Simulation summary

Compound	Space group	Functional	Mean atomic volume [Å³ per atom]
Cs2Na2PuS4	C2/m	r²SCAN+rVV10	28
CrCsO8W2	P-3m1	r²SCAN+U	19